Simulation summary

MS-B86bl run on yttrium oxybromide (space group R-3m) finished: mean electron mass = 1.21 electron masses
PBEsol run on silver thioarsenate (space group Pmn21) (remark: doubtful: the gap is so narrow that the bands may be inverted) finished: mean electron mass = 0.08 electron masses
r²SCAN run on C4H7BrINTe2 (space group Cc), +2% uniaxial strain along [001] (remark: doubtful) finished: mean electron mass = 2.78 electron masses
rVV10 run on C7H5NO5 (space group P-1), biaxially strained by +1.6% in the (100) plane (remark: doubtful) finished: mean electron mass = 3.60 electron masses